DFT results

compound	case	method	shortest bond from adsorbate N to surface Ir [Å]
NH2 adsorption complex on clean Ir(111)	0.98 intact molecules per nm²	vdW-DF2	2.15